Calculated properties

Compound  Space group  Case  Theory  Remark  Result
single interstitial Sb atom in a-SiBCN:H with 8% H  -  in the 0 charge state, mean over the most stable site of each cell  DD-PBE0 on r²SCAN geometries  not checked against measurements; the glass is a bond-switching model; the guest binds to a flaw of the glass in some cells; the glass settled further in some cells; an electronic state is unsure  solution energy relative to an isolated Sb atom -1.27 eV
hexagonal NbB2 (niobium diboride)  P6/mmm  substitutional Os impurity at the Nb site  optB86b-vdW on r²SCAN geometries  not checked against measurements  solution energy of Os relative to bulk Os and bulk Nb 3.59 eV
tetragonal TiAl3 (titanium trialuminide)  I4/mmm  interstitial Ar atom, Ar replaces Al and the displaced Al goes off-lattice (lowest-energy site), 4 Ti/8 Al neighbours, vs. Ar gas  PBEsol on rescaled r²SCAN geometries  not checked against measurements; the lowest interstitial has a host atom off its site, which may take a high barrier to reach; in the undisturbed crystal it would dissolve less, bind to vacancies much more strongly and perhaps move faster  dissolution energy neglecting zero-point vibrations 8.08 eV; heat of solution with the ZPE correction calculated in r2SCAN 8.10 eV
a-SiO2 with one OH per six Si and one extra Ir atom  -  charge state q = +1, electron chemical potential at midgap, average over the cells' most stable sites  r²SCAN+rVV10 on r²SCAN geometries  not checked against measurements; the glass is a bond-switching model; the glass settled further in some cells  E_sol vs. bulk Ir 4.78 eV; solution energy relative to an isolated Ir atom -2.80 eV
trigonal W2C (ditungsten carbide)  P-31m  substitutional Bi impurity at the C site, lowest-energy inequivalent site  r2SCAN  not checked against measurements  defect formation energy of dissolved Bi, carbon chemical potential from diamond, Bi from its bulk 9.38 eV
TiSi2  Cmcm  Sb on Ti's site  optB86b-vdW on r²SCAN geometries  not checked against measurements  solution energy of Sb relative to bulk Sb and bulk Ti 6.16 eV
Zn atom inserted into amorphous Y2O3  -  in the 0 charge state, mean over the most stable site of each cell  DD-PBE0 on r²SCAN geometries  not checked against measurements; a learned potential made the glass; the glass settled further in some cells  solution energy relative to an isolated Zn atom -0.54 eV
TiAlN2  I41/amd  Br trapped at a vacancy of Ti, Br next to 6 N and 3 Ti and 1 Al, one Al atom moved from its own site to a site of Ti, including the vacancy's formation, Br taken from Br2 gas, removed Ti referred to the pure element  r2SCAN  not checked against measurements  dissolution energy neglecting zero-point vibrations 10.02 eV; E_sol (with ZPE) 10.05 eV